Simulation summary

tetragonal Ru2Ge3 (+3% isotropic strain within the (001) plane) was studied in r2SCAN meta-GGA, where its strain normal to the (001) plane equals -2.479 %.
Within r2SCAN meta-GGA, Cu2ZnHfS4 in I-42m (+0.8% isotropic strain within the (001) plane) is found to have a strain normal to the (001) plane of -1.120 %.
Cd2SSe in I41/amd (-0.75% biaxial strain in the (001) plane) was studied in r2SCAN meta-GGA, where its strain normal to the (001) plane equals 0.604 %.
Within r2SCAN meta-GGA, AgAlSe2 in P-4m2 (-1.2% biaxial strain in the (001) plane) is found to have a strain normal to the (001) plane of 1.417 %.
Within r2SCAN meta-GGA, MgZn4Se5 in I-4m2 (-4.5% isotropic strain within the (001) plane) is found to have a strain normal to the (001) plane of 5.127 %.
Within r2SCAN meta-GGA, In4N2PAs in I-4 (-1.5% isotropic strain within the (001) plane) is found to have a strain normal to the (001) plane of 1.869 %.
cristobalite-type aluminium phosphate in I-4 (-2% isotropic strain within the (001) plane) was studied in HSE06 hybrid DFT, where its strain normal to the (001) plane equals 0.873 %.
Within r2SCAN meta-GGA, AlPS4 (aluminum thiophosphate) in I-4 (+1.5% isotropic strain within the (001) plane) is found to have a strain normal to the (001) plane of -1.597 %.
Ti2Pt2GeSi in P-4m2 (+2.4% isotropic strain within the (001) plane) was studied in r2SCAN meta-GGA, where its strain normal to the (001) plane equals -2.688 %.
HgZn4S5 in I-4 (-0.8% isotropic strain within the (001) plane) was studied in r2SCAN meta-GGA, where its strain normal to the (001) plane equals 0.990 %.
K2TlTaSe4 in I-42m (-1.2% isotropic strain within the (001) plane) was studied in r2SCAN meta-GGA, where its strain normal to the (001) plane equals 0.344 %.
Within r2SCAN meta-GGA, MoPtAl2 in P4/mmm (-2% isotropic strain within the (001) plane) is found to have a strain normal to the (001) plane of 3.604 %.